r2SCAN+rVV10 predicts that KTl2InCl6 (R-3) has a hole mass (in the ab plane) of 2.4 m_e and a hole mass (along c) of 3.4 m_e.

r2SCAN+rVV10 gives CaLaAuSe3 (Cmcm) a hole mass (along c) of 0.60 m_e, a hole mass (along a) of 1.1 m_e and a hole mass (along b) of 2.0 m_e.